Simulation summary

When LaMnZn2 in P4/mmm (-2.25% biaxial strain in the (001) plane) is calculated with SevenNet-l3i5 (machine-learned potential), the strain energy is 2.958 meV/atom and the average in-plane stress (tensile positive) is -1.086 GPa. We ran MACE-MPA-0 (machine-learned potential) on Hf5C4N in R-3m (+3.6% (0001) biaxial strain, out-of-plane dimension fixed) and found that its strain energy is 61.85 meV/atom and its average in-plane stress (tensile positive) is 19.65 GPa.